Computed values

r2SCAN+rVV10 predicts that an F atom (in FN; bonded to N) of reacted NF3 (split into FN (on Cu) and 2 × F (on Cu)) on Cu(100) (clean surface) (areal coverage of 0.99 per square nanometer) (remark: other products may be lower) has a bond length F-N of 1.46 Å and a height above the adsorbate-free surface's top heavy atom of 2.3 Å.
r2SCAN+rVV10 predicts that an F atom (in F2N; bonded to N; one of 2 alike) of reacted NF3 (split into F2N (on Pd) and F (on Pd)) on Pd(111) (clean surface) (areal coverage of 0.95 per square nanometer) (remark: other products may be lower) has a bond length F-N of 1.41 Å and a height above the adsorbate-free surface's top heavy atom of 2.5 Å.